compound & symmetry & case & theory & remark & result \\
\hline
alpha-Al2O3 & R-3c & S on O's site, neutral, 1e20 defects/cm³, averaged over directions & HSE06 (partly with r2SCAN force constants) + T-matrix and Boltzmann transport & the same calculation in r2SCAN missed its lab check & κL at 200 K 56.4 W/(m K); κL at 400 K 22.9 W/(m K); κL at 600 K 15.1 W/(m K) \\
Si(100)-(2×1):H with H–Si–Si–H dimers & - & F atom (in FN; bonded to N) of reacted NF3 (split into FN (on Si) and 2 × F (on Si)), coverage 0.85 × 10¹⁴ cm⁻² & r2SCAN+rVV10 & other products may be lower & bond length d(F-N) 1.47 Å; height above the topmost non-hydrogen atom of the adsorbate-free surface 1.1 Å \\
polar orthorhombic (Pca21) HfO2 with In on 18.8% of the cation sites and compensating vacancies on 4.69% of the O sites & - & stress-free, one quasi-random Hf26In6O61 cell, uniform polarization reversal with the polar and spacer layers swapping roles & r2SCAN+rVV10 & this method missed its lab check; real films switch at far lower fields & theoretical intrinsic coercivity from the steepest slope of the polarization-reversal path, forward 7.2 MV/cm; intrinsic coercive field from the maximum slope of the switching path, backward 4.1 MV/cm \\
reaction of HF2⁻(aq) with the silicon nitride model cage Si4(NH)6 that breaks the Si–N bond of Si(NH2)-NH at one corner (remaining corners terminated with H) & - & extra explicit waters: 3, etchant: 1 M, mechanism: associative & PBE0-D3(BJ)/SMD//B3LYP-D4 & this method missed its lab check & reactant-complex free energy at 25 °C, referenced to the free reactants 15.9 kJ mol⁻¹; ΔG_TS1 relative to the sum of the isolated reactants (Si–F bond making, T = 25 °C) 42.6 kJ mol⁻¹; G_rel of the 1st intermediate (adduct, T = 25 °C, referenced to separated reactants) -13.4 kJ mol⁻¹; ΔG(separated reactants → adduct Int2) at 25 °C -12.9 kJ mol⁻¹; ΔGPC relative to isolated reactants (T = 25 °C) -81.6 kJ mol⁻¹ \\
GaN:Mg,Ta (25 and 12.5 cat%, respectively), layered hexagonal structure with the layers fixed flat & - & fully relaxed, single Ga30Mg12Ta6N48 SQS & r2SCAN+rVV10 & not checked against measurements & total energy difference with respect to the wurtzite phase 210.0 meV per formula unit \\
Ru(0001) (clean surface) & - & C atom (bonded to 2 F and C, and to Ru of the surface; C-F 1.35 to 1.36 Å, C-C 1.44 Å, C-surface Ru 2.07 Å) of intact adsorbed hexafluorobutadiene, coverage 0.99 × 10¹⁴ cm⁻² & RPBE ΔSCF on r2SCAN+rVV10 geometries & not checked against measurements & ΔBE(C 1s) vs. C bonded to 2 F and C in C4F6(g) after adding Φ of the adsorbate-free surface -3.14 eV \\
reaction cyclo[C(C)CHCHCHCH]* → CHCHCHC(C)CH* on Ni-terminated δ-Ni2Si(100) (axes b < a < c) & - & - & harmonic transition-state theory on RPBE//rev-vdW-DF2 & - & log10(k1/s⁻¹), forward step, T = 200 °C -5.2; log10(k1/s⁻¹), forward step, T = 300 °C -2.0; log10(k1/s⁻¹), forward step, T = 400 °C 0.2; 300 °C reverse rate constant, log10(k/s⁻¹) 5.2 \\
gas-phase reaction Hf(NEtMe)(OMe)3 → Hf(NEtMe)(OMe)2 + OMe & - & - & r2SCAN-D4//PBE0-D3(BJ) & not checked against measurements & bond dissociation enthalpy at 298 K 459.2 kJ mol⁻¹ \\
dissociation of aqueous [PbCl2(H2O)] into H⁺ and [PbCl2(OH)]⁻ & - & - & LC-ωPBE-D3(BJ)/SMD//B3LYP-D4 with no outer waters and a literature proton hydration energy & the same calculation in ωB97M-V/SMD missed its lab check; the method's mean absolute error on like measurements is 4.1 log units & ionisation constant pKa at 25 °C 10.9 \\
amorphous 4:2:3 indium-gallium-zinc oxide & - & O atom (bonded to 2 In and 1 Ga; 3.27 Å from the defect) at an O vacancy (charge +2; the missing O was bonded to 2 In and 1 Ga; nearest metals In at 2.3 Å, In at 2.3 Å, Ga at 2.4 Å, Zn at 2.6 Å and Zn at 3.4 Å) & DFT (r2SCAN) & such values missed their lab check; a learned potential made the glass & oxygen-17 quadrupolar coupling C_Q 5.49 MHz; quadrupolar asymmetry 0.34 \\
Y5Si3H & P63/mcm & r²SCAN geometry & PBEsol + Boltzmann transport with a constant mean free path & the same calculation in r2SCAN missed its lab check; a lower, magnetic state may exist; the mean Hall coefficient's sign depends on the scattering that is assumed; so anisotropic that a polycrystal's value can lie far from the mean & 295 K ordinary Hall coeff. (low field, B along a, − for electrons, + for holes) -8.83 ×10⁻¹⁰ m³/C; normal Hall coefficient at 295 K in a weak magnetic field parallel to c (negative for n-type conduction) 22.1 ×10⁻¹⁰ m³/C; ordinary Hall effect (OHE) coefficient averaged over orientations at 295 K (weak field, negative for electrons) 1.49 ×10⁻¹⁰ m³/C \\
initially bare AlN(10-10), after adsorbing 8.6 F per nm² & - & removal of one surface atom as AlF3(g), 0.93 nm² cell & HSE06//r2SCAN+rVV10 & not checked against measurements; a rebuilt layer, which a real surface needn't reach; an upper bound & removal energy at the easiest site found, with any ligands taken from the surface 6.33 eV \\